Sn$_3$Si$_2$CGe$_4$ [#5] / PET-MAD-S 1.6 (machine-learned potential) / mean atomic volume 22.3 Å³/atom